* Zr3TiSb2 [No. 71]: r2SCAN (remark: metallic, and in good metals electrons carry most of the heat) bulk/shear modulus ratio 2.54, longitudinal wave speed cL 4.95 km s⁻¹, shear wave velocity 2.52 km s⁻¹, average elastic wave velocity vm 2.82 km s⁻¹, θD 301 K, lower limit of lattice thermal conductivity 0.71 W/(m K)
* Cs2NiTe2 [Immm]: r²SCAN+rVV10 E_form -0.82 eV per atom
* EuSnSi3O9 [No. 188]: r2SCAN E_form -2.85 eV per atom
* CuSnF5 [No. 15]: HSE06 calculated VBM–CBM gap 0.92 eV